Computed values

V_N–Cl complex near the SiO2/polar GaN interface, 1.3 Å inside GaN from interface 1, SiO2/GaN on the (0001) Ga face
functional: HISS
remark: one site in one model; the defect moves or rebonds away from this site; not checked against measurements
energy required to remove the Cl atom to a free neutral atom at fixed defect charge +1: 2.08 eV

fluorite calcium fluoride, La_Ca, total magnetic moment 1 μB for q = 0 and 0 μB for q = -1, metastable configuration at q = 0
functional: HISS
remark: a lower electronic state was found; such barriers missed their lab check, and real ones can be far lower
classical activation energy for electron capture at charge 0, from the CC diagram: 0.01 eV
Marcus activation energy for electron capture by the defect in charge state 0: 0.01 eV

non-crystalline In–Ga–Zn oxide with [In]:[Ga]:[Zn] = 3:1:2, O atom (bonded to 2 In and 2 Zn; 2.80 Å from the defect) at interstitial H (charge +1; as a hydroxyl; nearest metals Zn at 2.5 Å, In at 2.5 Å, In at 2.8 Å, In at 2.9 Å and Ga at 2.9 Å)
functional: LAK on r2SCAN geometries
remark: such values missed their lab check; a learned potential made the glass
C_Q(¹⁷O): 2.20 MHz

Si diffusion along the Σ13 (31-40)[0001] symmetric tilt grain boundary in hcp Ru
functional: GGA-PBEsol
remark: the same calculation in r2SCAN missed its lab check
migration barrier of the Si_Ru–V_Ru complex in the [0001] direction: 1.63 eV
migration barrier of the Si_Ru–V_Ru complex in the [5-720] direction: 2.58 eV
E_m(Si_i) along [0001], interstitial or interstitialcy: 1.74 eV
E_m(Si_i) along [5-720], interstitial or interstitialcy: 2.25 eV

reaction Cu(hfac)(vtms)* → Cu(CF3C(O)CC(CF3)O)(vtms)* + H* on Al-terminated θ-CuAl2(001) precovered with 5.5 C2H5 per nm², 1.83 nm² cell, hfac: hexafluoroacetylacetonate, vtms: vinyltrimethylsilane, SiC5H12
functional: r2SCAN+rVV10//rev-vdW-DF2
remark: the same calculation in rev-vdW-DF2 missed its lab check on clean surfaces' barriers; the surface itself rearranges; the layer rearranges into a higher form than its reference, and a lower one may exist; any barrier to entering the layer is left out
E_TS relative to the gas-phase reactant: 1.87 eV

initially bare 4H-SiC(11-20), after adsorbing 7.5 HF per nm², removal of one surface atom as CF4(g), 1.07 nm² cell
functional: rev-vdW-DF2//r2SCAN+rVV10
remark: not checked against measurements; an upper bound
removal energy at the easiest site found, with any ligands taken from the surface: 13.23 eV

hydroxylated rutile SnO2(110) with 4.7 terminal OH and 4.7 bridging OH per nm², reaction OH* + tBuOH → OtBu* + H2O (surface group's replacement), slab model with a 1.29 nm² lateral cell
functional: r2SCAN+rVV10
remark: sensitive to the slab's thickness
zero-point energy correction to the reaction energy from the separated reactants to the separated products: -0.12 eV

C-doped tetragonal (P42/nmc) HfO2 with C on 1.56% of anion sites and charge-compensating O vacancies on 1.56% of O sites, σ = 0, Hf32CO62 supercell
functional: GGA-PBEsol
remark: the same calculation in r2SCAN+rVV10 missed its lab check; the tetragonal cell is distorted, and is tetragonal only on average
energy relative to the polar orthorhombic Pca2_1 phase: 35.9 meV per formula unit

ZnO with 25% cation-site Cd doping in the layered-hexagonal (h-BN-type) phase, layers held planar, ε_xx = ε_yy = +3% referred to the wurtzite phase's (0001) plane, one SQS realization, Zn36Cd12O48
functional: DFT-LDA
remark: not checked against measurements
ΔE vs. wurtzite film: 112.6 meV per formula unit

beta-silicon nitride [#176], C_Si–Ti_Si, total magnetic moment 0 μB for q = 0 and 1 μB for q = -1, metastable configuration at q = 0
functional: HSE
remark: such values missed their lab check
photoluminescence linewidth at 0 K for recombination of a conduction-band electron with the defect in charge state 0: 0.58 eV
free-to-bound emission linewidth at 0 K (hole capture in charge state -1): 0.57 eV

the reaction CC(O)CCO* → CC(C)O* + CO* on Ir(100)
functional: harmonic transition-state theory on RPBE//rev-vdW-DF2
log10(k_1/s⁻¹), forward step, T = 200 °C: 9.1
log10(k_1/s⁻¹), forward step, T = 300 °C: 9.8
log10(k_1/s⁻¹), forward step, T = 400 °C: 10.3
log₁₀(k_−1/s⁻¹), reverse step, per site with θ = 1 for each reacting adsorbate, T = 300 °C: 1.6

amorphous In-Ga-Zn oxide (In:Ga:Zn = 1:2:1), nearest metal to an H on metal at an O vacancy holding one H (charge +1)
functional: HSE06 ΔSCF on r2SCAN geometries
remark: not checked against measurements; a learned potential made the glass; some sites include a lasting rearrangement of the glass
1σ of the Ga 2p CLS (N = 18 sites with Ga as that atom): 0.21 eV
1σ of the Zn 2p CLS (N = 4 sites with Zn as that atom): 0.36 eV

amorphous In-Ga-Zn oxide (In:Ga:Zn = 5:1:3), Zn atom (bonded to 4 O; 3.31 Å from the defect) at an O vacancy holding two H (charge +2; as one H on metal and a hydroxyl; the missing O was bonded to 2 In and 2 Zn; nearest metals In at 1.9 Å, Zn at 2.1 Å, Zn at 2.2 Å, In at 2.6 Å and Zn at 3.7 Å)
functional: r²SCAN
remark: such values missed their lab check; a learned potential made the glass; the sign means little, as η is near 1
⁶⁷Zn C_Q: 22.4 MHz
electric-field-gradient (EFG) asymmetry η: 0.98

amorphous indium-zinc oxide (1:2 In:Zn), Zn atom (bonded to 4 O; 3.97 Å from the defect) at an O vacancy holding one H (charge +1; as H on metal; the missing O was bonded to 2 In and 1 Zn; nearest metals Zn at 1.8 Å, In at 2.0 Å, In at 2.3 Å, In at 3.2 Å and Zn at 3.5 Å)
functional: LAK on r2SCAN geometries
remark: such values missed their lab check; a learned potential made the glass
⁶⁷Zn C_Q: 33.0 MHz

the gas-phase dissociation NbHEt4 → NbEt4 + H
functional: PBE0-D3(BJ)//ωB97X-D3(BJ)
remark: not checked against measurements
bond dissociation energy at 0 K: 2.24 eV

monoclinic gallium(III) oxide, Be_Ga–C_O, charge +3, on the Ga site with 6 O at 1.94 to 2.07 Å and the O site with 4 Ga at 1.87 to 2.07 Å, atom: O with 1 C at 1.30 Å and 1 Ga at 1.95 Å, 1.3 Å from the defect
functional: r²SCAN
ground-state partial charge on oxygen from Bader analysis: -1.26 e
Bader charge difference Δq of O (defective minus pristine crystal): 0.04 e